Computed values

Within rev-vdW-DF2, SiI2OC(CH3)(CHC(CH3)(O))* → SiIOC(CH3)(CHC(CH3)(O))* + I* on Ni/Si-terminated NiSi(010) (axes b < a < c) (remark: this method missed its lab check; the barrier may be too low, as DFT didn't follow the whole path) is found to have an activation barrier from the adsorbed reactant of 0.21 eV.